First-principles data

Task: estimate the r2SCAN+rVV10 result for F4PbRa (P4/nmm, tetragonal).
Answer: splitting of the top two valence bands 0.00 eV

Task: estimate the r²SCAN result for CdF6Pt (P-31c, trigonal).
Answer: splitting of the top two valence bands 0.00 eV

Task: estimate the r²SCAN result for AgSb3S5 (C2/m).
Answer: splitting of the top two valence bands 0.18 eV

Task: estimate the r2SCAN+rVV10 result for C8H11N3O6S (P-1, triclinic).
Answer: splitting of the top two valence bands 0.06 eV

Q: What does r2SCAN+rVV10 give for DyAg(C2O4)(SO4)·H2O (C2/m)?
A: The splitting of the top two valence bands is 0.02 eV.

Task: estimate the r2SCAN+rVV10 result for AsHS4Tl2 (P1, triclinic).
Answer: splitting of the top two valence bands 0.24 eV

Q: What does r2SCAN+rVV10 give for C12H11CdCl2N5O3 (P-1, triclinic)?
A: The splitting of the top two valence bands is 0.06 eV.

Task: estimate the r2SCAN+rVV10 result for C6H14N2O9 (C2/c).
Answer: splitting of the top two valence bands 0.00 eV

Q: What does r²SCAN give for AuCaSe3Y (Cmcm, orthorhombic)?
A: The splitting of the top two valence bands is 0.00 eV.

Q: What does r2SCAN+rVV10 give for As4Ga2Sr3 (C2/c, monoclinic)?
A: The splitting of the top two valence bands is 0.38 eV.

Q: What does r2SCAN+rVV10 give for C8H19AlCl2N2 (P21, monoclinic)?
A: The splitting of the top two valence bands is 0.00 eV.

Task: estimate the r2SCAN+rVV10 result for cubic antiperovskite AsNSr3.
Answer: splitting of the top two valence bands 0.00 eV